Computed values

We ran optB86b-vdW on r²SCAN geometries on Co in solid solution in hexagonal VN (No. 187) (rich limits set by the pure elements or spontaneous vacancies, ignoring other compounds) (remark: the same calculation in r2SCAN missed its lab check) and found that its equilibrium activation energy of diffusion by V vacancies, from its most stable site (V-rich) is 6.71 eV and its equilibrium activation energy of diffusion by V vacancies, from its most stable site (N-rich) is 3.98 eV.
When Co in solid solution in trigonal V2N (No. 162) (rich limits set by the pure elements or spontaneous vacancies, ignoring other compounds) is calculated with DFT-r2SCAN (remark: this method missed its lab check; this route is in doubt), the equilibrium activation energy of diffusion by V vacancies, from its most stable site (V-rich) is 4.96 eV and the equilibrium activation energy of diffusion by V vacancies, from its most stable site (N-rich) is 3.32 eV.